Calculated properties

According to hybrid DFT (HSE06), the zinc–hydrogen complex (Zn_Ga–H_i) in beta-gallia [C2/m, monoclinic] (lowest-energy configuration for each charge state) (remark: the supercell may bias an open shell's anisotropy; not checked against measurements) has a strain derivative of the defect formation energy, dE_f/dε, for biaxial tension in the (001) plane, q = +1, E_F at the VBM of -118 meV/% and a ∂E_form/∂ε for [100] uniaxial loading with free lateral relaxation, tensile strain positive, charge +1, Fermi energy at the VBM of -60 meV/%.
At the hybrid DFT (HSE06) level, the carbon–germanium complex (C_O–Ge_In) in bixbyite indium sesquioxide (lowest-energy configuration for each charge state) (remark: not checked against measurements) shows a min. slope of formation energy vs. (001) biaxial tensile strain across orientational variants of the defect, q = +3, E_F = VBM of -139 meV/%, a maximum dE_f/dε over defect orientations for biaxial tensile strain in the (001) plane, q = +3, E_F at the VBM of -74 meV/%, a minimum ∂E_form/∂ε over orientations, uniaxial tension along [110] with lateral relaxation, charge state +3, Fermi level at E_v of -135 meV/% and a maximum strain derivative of the defect formation energy over orientations, uniaxial tension along [110], charge state +3, Fermi level at the VBM of 85 meV/%.
At the hybrid DFT (HSE06) level, a mercury atom occupying a germanium lattice site (Hg_Ge) in rutile germanium oxide [P4_2/mnm, tetragonal] (lowest-energy configuration for each charge state) (remark: the supercell may bias an open shell's anisotropy; not checked against measurements) shows a strain derivative of the formation energy in charge state 0 under tensile biaxial strain in the (001) plane of -164 meV/% and a formation energy change per unit tensile strain under [100] uniaxial stress, defect charge 0 of -45 meV/%.
At the DD-r2SCAN level, the lanthanum–niobium complex (La_Zr–Nb_Zr) in m-zirconium oxide (lowest-energy configuration for each charge state) (remark: the pair may not be bound; the supercell may bias an open shell's anisotropy; not checked against measurements) shows a strain derivative of the defect formation energy, dE_f/dε, for biaxial tension in the (001) plane, q = -2, E_F at the VBM of -333 meV/% and a ∂E_form/∂ε for [100] uniaxial loading with free lateral relaxation, tensile strain positive, charge -2, Fermi energy at the VBM of -166 meV/%.
According to HSEsol, the scandium–lithium complex (Sc_Hf–Li_i) in baddeleyite-type hafnium dioxide (lowest-energy configuration for each charge state) (remark: the supercell may bias an open shell's anisotropy; not checked against measurements) has a strain derivative of the defect formation energy, dE_f/dε, for biaxial tension in the (001) plane, q = +1, E_F at the VBM of -21 meV/% and a ∂E_form/∂ε for [100] uniaxial loading with free lateral relaxation, tensile strain positive, charge +1, Fermi energy at the VBM of -8 meV/%.
At the DD-r2SCAN level, a cadmium atom occupying a tin lattice site (Cd_Sn) in tetragonal rutile tin(IV) oxide (lowest-energy configuration for each charge state) (remark: the supercell may bias an open shell's anisotropy; not checked against measurements) shows a strain derivative of the formation energy in charge state 0 under tensile biaxial strain in the (001) plane of -39 meV/% and a formation energy change per unit tensile strain under [100] uniaxial stress, defect charge 0 of -8 meV/%.
According to hybrid DFT (HSE06), the calcium–copper complex (Ca_Al–Cu_i) in alpha-aluminium oxide [R-3c, rhombohedral] (lowest-energy configuration for each charge state) (remark: the supercell may bias an open shell's anisotropy; not checked against measurements) has a strain derivative of the defect formation energy, dE_f/dε, for biaxial tension in the (001) plane, q = +1, E_F at the VBM of -415 meV/%, a minimum ∂E_form/∂ε over orientations, uniaxial tension along [100] with lateral relaxation, charge state +1, Fermi level at E_v of -153 meV/% and a maximum strain derivative of the defect formation energy over orientations, uniaxial tension along [100], charge state +1, Fermi level at the VBM of -133 meV/%.
According to DFT (r2SCAN), the sulfur–zirconium complex (S_O–Zr_Si) in α-quartz silicon(IV) oxide (lowest-energy configuration for each charge state) (remark: the supercell may bias an open shell's anisotropy; not checked against measurements) has a strain derivative of the defect formation energy, dE_f/dε, for biaxial tension in the (001) plane, q = +1, E_F at the VBM of -111 meV/%, a minimum ∂E_form/∂ε over orientations, uniaxial tension along [100] with lateral relaxation, charge state +1, Fermi level at E_v of -100 meV/% and a maximum strain derivative of the defect formation energy over orientations, uniaxial tension along [100], charge state +1, Fermi level at the VBM of 45 meV/%.